| formula | symmetry | case | functional | remark | result |
|---|---|---|---|---|---|
| cyclo-CCH2CH2CHCHCHCH2CH_ads at the Ir(100) surface | - | - | r2SCAN+rVV10//rev-vdW-DF2 | the same calculation in rev-vdW-DF2 missed its lab check | energy of formation from CH4(g) and H2(g) 6.40 eV |
| HfO2 (polar orthorhombic, No. 29) doped with Ba and Nb on 6.25% and 12.5% of the cation sites respectively | - | cell and ions relaxed to zero stress, single Hf26Nb4Ba2O64 SQS cell | HSE06 hybrid DFT | not checked against measurements | K_VRH 148 GPa; shear modulus (Voigt–Reuss–Hill average) 92 GPa |
| fluorinated monoclinic HfO2(-111) surface with 18.3 F atoms per nm² | - | one impact of a neutral 25 eV Ar atom, incident at 30° from the normal, on a line that passes 1.72 Å from F 1.0 Å above the top and 1.09 Å from Hf 0.5 Å below the top, slab at 0 K, at the moment of the greatest force on the projectile | PBEsol on r2SCAN geometries | not checked against measurements; one trajectory, not a mean | E_pot relative to the resting slab plus the isolated projectile 9.23 eV |
| HfZrO4 | No. 7 | complex formed by a substitutional Ta impurity at the Hf site and a vacant O site, polar orthorhombic phase, Hf and Zr in alternate (001) planes, charge -2, spin 1/2, on the O site with 1 Hf and 2 Zr at a mean 2.11 Å, about C1 symmetry, nucleus: Hf with 7 O at 2.05 to 2.27 Å, 3.45 Å from the atom with the most spin | r2SCAN on HSE06 geometries | hardly checked against measurements for such a metal; the isotropic part lacks core polarization | isotropic hyperfine coupling constant of ¹⁷⁷Hf 5.83 MHz; ¹⁷⁷Hf dipolar HFC A_dip (A∥ = A_iso + 2A_dip) 0.16 MHz |
| H-covered Mo(100) at a coverage of 7.6 H atoms/nm², starting from the clean surface | - | 0.79 nm² surface cell | r2SCAN+rVV10 | r2SCAN+rVV10's magnetism here may be an artefact | Q_Bader (mean, before modification) of surface Mo that ends up bonded to 1 added H -0.10 e; q_Mo from Bader analysis, averaged over surface Mo with 1 bonded added H, after modification 0.16 e; initial mean bond distance to back-bonded Mo neighbours, intact bonds, for surface Mo that takes up 1 added H 2.713 Å; ⟨d(Mo–Mo)⟩ of the intact back bonds after modification for surface Mo bonded to 1 of the added H atoms 2.798 Å |
| TiO2 | No. 136 | cleavage along the (111) plane, rutile-type, corrugated cut interlocking by 0.24 Å, O-terminated on both sides | r2SCAN meta-GGA | this cut was chosen for its relaxed work, and a flat one may break fewer bonds | traction at a rigid opening displacement of 1.05 Å 30.6 GPa; traction at a rigid opening displacement of 1.4 Å 21.9 GPa; traction at a rigid opening displacement of 1.9 Å 12.7 GPa; traction at a rigid opening displacement of 2.6 Å 5.37 GPa; traction at a rigid opening displacement of 3.6 Å 1.33 GPa |
| indium gallium oxide (amorphous, 1 In per 1 Ga) | - | O atom (bonded to 2 In and 1 Ga at 1.88 to 2.17 Å), defect-free, melt-quenched sample 8 | r2SCAN meta-GGA | such values missed their lab check; a learned potential made the glass | oxygen-17 quadrupolar coupling C_Q 5.63 MHz; ηQ 0.53 |
| Ge(111), with one H on each top Ge atom | - | reaction Ge-H* + InMe3 → Ge-InMe2* + CH4 (ligand exchange on a hydrogen-ended surface), 1.25 nm² cell | rev-vdW-DF2//r2SCAN+rVV10 | not checked against measurements | reactant adsorption energy (negative if bound) -0.40 eV; ΔE_rxn from the separated reactants to the separated products -1.43 eV; ΔE_rxn from the separated reactants to the adsorbed products, prior to desorption -1.57 eV; product desorption energy 0.14 eV |
| gallium zinc oxide (amorphous, 1 Ga per 2 Zn) | - | O atom (bonded to 4 Zn; 2.77 Å from the defect) at an O vacancy holding one H (charge +1; as H on metal; the missing O was bonded to 1 Ga and 3 Zn; nearest metals Ga at 1.7 Å, Zn at 2.2 Å, Zn at 2.3 Å, Zn at 2.6 Å and Zn at 3.4 Å) | r2SCAN meta-GGA | such values missed their lab check; a learned potential made the glass | oxygen-17 quadrupolar coupling C_Q -1.78 MHz; ηQ 0.43 |
| β-Ga2O3 | - | complex formed by H in an interstitial position and an O interstitial, net spin moment: 0 μB for charge +1, 1 μB for charge 0 | HISS | a lower electronic state was found; one charge is never the lowest (negative U); one vibration describes it poorly; from an extrapolated curve; such values missed their lab check | dimensionless Huang–Rhys coupling constant S for the defect relaxing in charge state 0 from its charge +1 geometry 130 |
| alpha-Al2O3 | R-3c | C on Al's site next to F on O's site, charge +1, spin 1/2, about C1 symmetry, nucleus: Al with 6 O at 1.77 to 2.15 Å, 3.12 Å from the atom with the most spin | DD-PBE0 on HSE06 geometries | - | ²⁷Al nuclear quadrupole coupling constant (NQCC) 7.67 MHz; net unpaired spin inside the atomic Voronoi polyhedron 0.007 electrons |
| gas-phase reaction of Rh(CH2CHCH2)(CO)2 with SiH4 giving the oxidative-addition product RhH(CH2CHCH2)(SiH3)(CO)2 | - | - | ωB97X-D3(BJ) | - | Rh Hirshfeld charge (first reactant) 0.16 e; length of the reacting Si–H bond in the second reactant 1.48 Å; MBO of the reacting Si–H bond in reactant 2 0.96; Hirshfeld atomic charge q(Si) in the second reactant 0.29 e |
| amorphous indium gallium zinc oxide with an atomic ratio of In:Ga:Zn = 5:1:6 | - | O atom (neighbours Ga at 2.00 Å (which has 5 O), Zn at 2.01 Å (4 O), In at 2.06 Å (4 O), Zn at 2.06 Å (4 O); 1.72 Å from the defect) at an O vacancy (charge +2; the missing O was bonded to 2 In and 2 Zn; nearest metals Zn at 2.2 Å, In at 2.2 Å, Zn at 2.6 Å, In at 2.6 Å and Ga at 3.3 Å), 1 eV broadening, energies calibrated against the measured ZnO peak | r2SCAN with half a core hole | such values missed their lab check; a learned potential made the glass | X-ray absorption onset E_onset at the O K edge (0.25 Mb criterion) 531.72 eV; center of mass of the O K-edge XAS spectrum between 528 and 548 eV 538.57 eV; location of the 1st of 2 maxima in the O K-edge absorption cross-section 535.9 eV; O K-edge XAS peak position (peak 2 of 2) 541.4 eV |
| the second intermediate in the aqueous cleavage of the Si-Ge bond of SiF3-Ge(SiH3)3 (a cluster model of SiGe) by water | - | 3 further explicit waters, in pure water, associative path; at this point: with the bond broken and a new group on the center | ωB97M-V/SMD//B3LYP-D4 | - | intrinsic atomic orbital partial charge on the central silicon atom 2.13 e; IAO charge on the leaving Ge -0.58 e; Wiberg bond order (WBO) of the new silicon–oxygen bond 0.84 |
| 4H-SiC | P63mc | Ti on Si's site next to a vacancy of Si, on the hexagonal site of Si and the quasi-cubic site of Si, net spin 3 μB at charge -1 and 2 μB at charge -2 | HSE06 hybrid DFT | the same atoms are lower as another defect; the spin is unsure; such values missed their lab check | energy released on relaxing charge state -1 from the equilibrium geometry of charge state -2 to its own 0.34 eV; dimensionless Huang–Rhys coupling constant S for the defect relaxing in charge state -1 from its charge -2 geometry 5.8; accepting-mode phonon energy ħΩ for charge state -1, along the -1/-2 configuration coordinate 50 meV; energy released on relaxing charge state -2 from the equilibrium geometry of charge state -1 to its own 0.28 eV; dimensionless Huang–Rhys coupling constant S for the defect relaxing in charge state -2 from its charge -1 geometry 4.8; accepting-mode phonon energy ħΩ for charge state -2, along the -1/-2 configuration coordinate 48 meV |
| indium zinc oxide (amorphous, 1 In per 3 Zn) | - | In atom (neighbours O at 2.10, 2.19, 2.20, 2.21 and 2.37 Å; nearest metal Zn at 3.02 Å; 2.1 Å from the defect) at an O vacancy holding one H (charge 0; as H on metal; the missing O was bonded to 1 In and 3 Zn; nearest metals Zn at 1.6 Å, In at 2.1 Å, Zn at 2.1 Å, Zn at 2.1 Å and Zn at 3.1 Å) | HSE06 on r2SCAN geometries | a learned potential made the glass; it may ionize in a larger cell; this form is never the stable one in HSE06 | s-orbital spin population in the atom's PAW sphere 0.033 electrons; α minus β p-electron population in the atom's PAW sphere 0.022 electrons; on-site d spin population (PAW sphere) 0.006 electrons |